Calculated properties

Formula & Space group & System & measured & Functional & Remark & Result \\
\hline
Ba2AgGa3 & Fmmm & Rb substituting for Ba (next to 2 Ag and 10 Ga), 1 in 8 & - & BEEF-vdW & - & DOS within ~0.4 eV of E_F 0.709 states/eV per atom \\
CsRb3Sc4S8 & R3m & - & - & r²SCAN+rVV10 & - & energy of mixing ΔE_mix (reference states: CsScS2 and RbScS2, both in space group R3m) 4.458 meV/atom \\
ZnReF6 & R-3, rhombohedral & (11-20)-oriented surface, 7.8 Å film & - & HSE06 hybrid DFT & - & surface formation energy 0.67 J/m2 \\
FeCo3 & P-3m1 & (10-10) surface, 6.4 Å film & - & GGA-PBEsol & - & surface formation energy 2.86 J/m2 \\
VIr2TeSe5 & Cm, monoclinic & - & - & N12 & - & net spin moment 0.15 Bohr magnetons per atom \\
VRu & - & (110)-oriented film, about 8 Å thick, with Cu for the outermost Ru & - & r2SCAN meta-GGA & - & net spin moment 0.72 Bohr magnetons per atom \\
CeRuAsO & P4/nmm, tetragonal & (101)-oriented surface, 7.2 Å film & - & GGA-PBEsol & - & calculated band gap 0.00 eV \\
AgCu3Al12 & Fmmm, orthorhombic & Au_Cu center (next to 4 Ag and 8 Al), 1 in 6 & - & r²SCAN+rVV10 & - & substitution energy E_sub -0.26 eV \\
TiMnO4 & I-4m2 & - & - & vdW-DF-C09 & - & largest atomic spin magnetic moment 2.612 Bohr magnetons \\
Hf3Zr4N7 & R3, rhombohedral & P_N center (site 2 of 3), 1 in 14 & - & r2SCAN meta-GGA & doubtful & substitution energy E_sub 3.21 eV \\
alpha-silver gallium oxide & R-3m, rhombohedral & Br_O center, 12.5% Br & undoped AgGaO2 (α, R-3m): band gap = 2.4 eV & HSE06 hybrid DFT & - & calculated maximum gap around the Fermi energy 1.291 eV; calculated energy of the lowest unoccupied state relative to the highest occupied state 0.000 eV \\
Ta2MoCo9 & P4/mmm, tetragonal & Fe_Co center (site 3 of 4), 1 in 36 & - & GGA-PBEsol & - & DOS within ~0.4 eV of E_F 0.990 states/eV per atom \\